At the PBEsol level, the band of the antisymmetric deformation of CH3 bonded to C (6 modes per cell) at the reacting site before the step O-H* + O-SiH2(NHtBu)* → (O)2SiH2* + tBuNH2 (earlier: SiH2(NHtBu)2 binds at O-H and loses NHtBu as tBuNH2) on a-InGaZnO4 terminated by OH at an areal density of 6.9 nm⁻² (1.2 nm² cell) (remark: not checked against measurements; one small patch, and a learned potential made the glass; rough, from few k-points) shows an I_IR per cell (in-plane, x + y) of 14 km/mol.
According to PBEsol, the band of the Ti-Cl stretch of Cl bonded to Ti (mixed with the antisymmetric Hf-O stretch of O bonded to three Hf and Ti; antisymmetric Hf-O stretch of OH bonded to two Hf; one mode per cell) at the reacting site after the step O-H* + TiCl4 → O-TiCl3* + HCl on hydroxylated monoclinic HfO2(-111), with 2.3 terminal OH and 2.3 bridging OH per nm² (1.3 nm² cell) (remark: not checked against measurements; the product may have lower forms; less sure, as it couples to atoms that were held; rough, from few k-points) has an I_IR per cell (in-plane, x + y) of 62 km/mol.